Calculated properties

When an O atom (neighbours Zn at 1.84 Å (which has 4 O), Ga at 1.88 Å (5 O), In at 2.14 Å (6 O); 2.32 Å from the defect) at an O vacancy (charge 0; the missing O was bonded to 1 In, 1 Ga and 2 Zn; nearest metals Ga at 1.6 Å, Zn at 1.9 Å, Zn at 2.5 Å, In at 2.5 Å and Ga at 3.5 Å) in a-InGaZnO4 (cooling rate 3 K/ps) is calculated with HSE06 on r²SCAN geometries (remark: such values missed their lab check; a learned potential made the glass), the ¹⁷O quadrupolar coupling constant C_Q is -2.85 MHz and the EFG tensor asymmetry is 0.77.